{"compound": "silicon dangling bond backed by one germanium, one oxygen and one silicon atom near the interface of HfO2/SiO2 on Si0.75Ge0.25(001) strained to the silicon lattice", "system": "0.6 Å into the Si0.75Ge0.25 from interface 1, the upper (001) face of Si0.75Ge0.25 against SiO2, total charge 0, reaction: Si• + NH3 → Si-NH2 + H", "method": "HSE06 hybrid DFT", "remark": "one path at one site in one model; the bonds that change differ from those named; the released atom ends up bonded, not free; not checked against measurements", "apparent activation energy relative to the separated neutral dangling bond and gas-phase NH3 [eV]": 0.59}